Within r2SCAN, C on Si's site next to interstitial Li in α-quartz SiO2 in P3221 (charge 0, C1 symmetry, local vibrational mode: the 3rd highest of 3, in a phonon gap) (remark: its lab check passed, but had no case like this; may lie within the host's longitudinal optical band) is found to have a harmonic wavenumber of 891 cm-1 and a harmonic wavenumber (¹³C in place of ¹²C at the defect's C) of 886 cm-1.
The band of the Si-Cl stretch of Cl bonded to Si (mixed with the motion of the slab's own bonds; one mode per cell) on Cl-passivated Si(111) surface with one Cl bonded to each top-layer Si (1.2 nm² cell) was studied in PBEsol, where its harmonic wavenumber equals 572 cm-1.